Calculated properties

NbTe2 (niobium ditelluride) (#194) was studied in r²SCAN+D3(BJ), where its formation energy equals -0.52 eV atom⁻¹.
Within MACE-MPA-0 (machine-learned potential), N2SeTeZr4 (#187) is found to have a formation energy of -1.34 eV atom⁻¹.
HfN4NbTi2 (#25) was studied in RPA@r²SCAN, where its formation energy equals -1.54 eV atom⁻¹.
Ag2AuZr (#139) was studied in r²SCAN, where its formation energy equals -0.16 eV atom⁻¹.
Al2BGa3N6 (#156) was studied in LDA, where its formation energy equals -0.96 eV atom⁻¹.
Within LDA, Ga4In2PSb5 (#156) is found to have a formation energy of -0.12 eV atom⁻¹.
Hf2Zr3TiN6 (P-62m) was studied in PBEsol, where its formation energy equals -1.84 eV atom⁻¹.
Within r²SCAN, SbSc4Te4 (#12) is found to have a formation energy of -1.39 eV atom⁻¹.
Within r²SCAN, AuCu4In3Sn4 (#121) is found to have a formation energy of -0.01 eV atom⁻¹.
AuCuY2 (#225) was studied in PET-OMAD-S (machine-learned potential), where its formation energy equals -0.54 eV atom⁻¹.
AuCs3I2 (#139) was studied in PBEsol, where its formation energy equals -1.17 eV atom⁻¹.
Co3Ru3TaW (#99) was studied in PBEsol, where its formation energy equals -0.12 eV atom⁻¹.
LaCuOS (lanthanum copper oxysulfide) (#129) was studied in r²SCAN, where its formation energy equals -2.28 eV atom⁻¹.
Ag2AuIn (#123) was studied in LAK, where its formation energy equals -0.09 eV atom⁻¹.
Within r²SCAN, K2AgAuTe2 (P-6m2) is found to have a formation energy of -0.77 eV atom⁻¹.
Within HSE06, Al2CuPt (#8) (remark: doubtful: it includes the strain energy of another functional's geometry) is found to have a formation energy of -0.68 eV atom⁻¹.